Calculated properties

Task: estimate the PBE result for HfVCN (P4/mmm) (+1% biaxial strain in the (001) plane).
Answer: mean atomic volume 10.9 A^3/atom

Q: What does rev-vdW-DF2 give for Nb4Ta2C3 (P-3m1)?
A: The theoretical bandgap is 0.00 eV.

Task: estimate the PET-OMAD-S (machine-learned potential) result for InGa4N5 (R3m).
Answer: frequency of the lowest Γ-point optical mode (negative values denote imaginary frequencies) 65.63 cm^-1

Task: estimate the PBEsol result for TaSiC2 (P3m1) (remark: doubtful).
Answer: cell parameter along the c axis 16.30 Å

Task: estimate the LDA result for AlIn2P2Sb (I-4m2) (+0.75% biaxial strain in the (001) plane).
Answer: strain energy Es 0.798 meV atom⁻¹ and mean in-plane normal stress in the tension-positive convention 0.647 GPa

Q: What does LDA give for Pb2ZrSnO6 (R3m) (-0.8% biaxial strain in the (0001) plane)?
A: The theoretical minimum direct band gap is 2.957 eV.

Q: What does PBEsol give for ordered AuCl0.5Br0.5 (P4/mmm)?
A: The mean atomic volume is 19.9 A^3/atom.

Q: What does r2SCAN give for CdMgSc6C2 (Fm-3m) (-1.5% biaxial strain in the (001) plane)?
A: The DOS within ~0.2 eV of EF is 1.052 states/eV per atom.